{"compound": "zinc-blende CdTe", "space_group": "F-43m", "system": "Ag on Cd's site next to Cl on Te's site, charge 0, C3v symmetry", "method": "RPBE at r2SCAN's lattice", "average Cl–Cd bond length (3 bonds of the defect Cl, 64-site supercell, single k-point) [angstrom]": 2.773}